First-principles data

| formula | space group | theory | average Bader volume of Ti [Å3] | average Bader volume of Te [Å3] |
|---|---|---|---|---|
| Ti3Te2 | I4/mmm | r2SCAN+rVV10 | 14.6 | 33.2 |